Crystal & Symmetry & System & Theory & Result \\
\hline
inverse spinel magnesium orthostannate & Imma & - & r2SCAN meta-GGA & shear elastic modulus 75 GPa; E 192 GPa \\
Cu2AsPS4 & Pmn21 & - & r2SCAN meta-GGA & average volume per atom 22.3 A^3/atom \\
SnReTa$_{2}$ & P4/nmm & - & r2SCAN meta-GGA & calculated density 14.51 g/cm³; energy above the convex hull of competing phases 184 meV atom⁻¹; E$_{coh}$ 6.80 eV atom⁻¹; density of states at the Fermi energy 0.61 per eV per atom \\
Nb15VMn15Be & R3m & (11-20) surface, no spin & r2SCAN meta-GGA & surface energy σ 2.85 J/m2 \\